Calculated properties

Task: estimate the r2SCAN result for In2B2AsBi3 (C2).
Answer: lowest optical phonon at the zone centre (negative if imaginary) 41.42 cm⁻¹

Task: estimate the HSE06 result for Cs2TeI4 (I4/mmm).
Answer: lowest optical phonon at the zone centre (negative if imaginary) 17.79 cm⁻¹

Task: estimate the PET-MAD-S 1.6 (machine-learned potential) result for InBPAs (Pmm2).
Answer: lowest optical phonon at the zone centre (negative if imaginary) 106.9 cm⁻¹

Q: What does MACE-MPA-0 (machine-learned potential) give for TaNb4N5 (Amm2)?
A: The lowest optical phonon at the zone centre (negative if imaginary) is 128.9 cm⁻¹.

Q: What does PBEsol give for ZrTiGe (I4/mmm)?
A: The lowest optical phonon at the zone centre (negative if imaginary) is 115.6 cm⁻¹, the resistivity from phonons at 300 K (in the basal plane) is 33.10 μΩ cm, the resistivity from phonons at 300 K (along c) is 42.63 μΩ cm, the electron-phonon coupling constant λ is 0.455 and the electrons' mean free path at 300 K is 3.705 nm.

Q: What does PBEsol give for NbW2Au3 (P4/mmm)?
A: The lowest optical phonon at the zone centre (negative if imaginary) is 60.99 cm⁻¹.

Q: What does MACE-MPA-0 (machine-learned potential) give for LiZrSe2 (P-3m1) (-1.5% uniaxial strain along [0001])?
A: The lowest optical phonon at the zone centre (negative if imaginary) is 129.8 cm⁻¹.

Q: What does HSE06 give for SrHgIn2Ge (I4mm) (-2.4% biaxial strain in the (110) plane, other dimensions held)?
A: The lowest optical phonon at the zone centre (negative if imaginary) is -26.52 cm⁻¹.

Q: What does r2SCAN give for BaPt4Ga (F-43m)?
A: The lowest optical phonon at the zone centre (negative if imaginary) is -38.76 cm⁻¹.

Task: estimate the r²SCAN+D3(BJ) result for orthorhombic copper germanate (-1.5% uniaxial strain along [010], other dimensions held) (remark: not the ground state).
Answer: lowest optical phonon at the zone centre (negative if imaginary) 60.33 cm⁻¹

Task: estimate the r2SCAN result for Al7As2Sb5 (R3m) (+1% uniaxial strain along [11-20]).
Answer: lowest optical phonon at the zone centre (negative if imaginary) 33.20 cm⁻¹

Q: What does PET-OMat-S (machine-learned potential) give for IrPdSi (F-43m)?
A: The lowest optical phonon at the zone centre (negative if imaginary) is 196.6 cm⁻¹.